Q: What does r²SCAN give for hexagonal ordered CaCuP0.5As0.5 [P-6m2, no. 187]?
A: The optical absorption threshold at 10 per micron is 1.882 eV, the R at 589 nm is 48.33 %, the n at 589 nm is 5.054, the 589 nm extinction coefficient is 1.574, the n at 193 nm is 2.004 and the 193 nm extinction coefficient is 1.640.

Task: estimate the GGA-PBEsol result for rhombohedral Cu3S2Se [R3m, no. 160].
Answer: N(E) within ~0.2 eV of EF 0.754 states/eV per atom, arithmetic mean of the Voigt and Reuss shear moduli 16.09 GPa, modulus of elasticity (Hill average) 45.56 GPa, elastic stiffness coefficient c11 102.2 GPa, elastic stiffness coefficient c12 78.29 GPa and elastic stiffness coefficient c13 78.30 GPa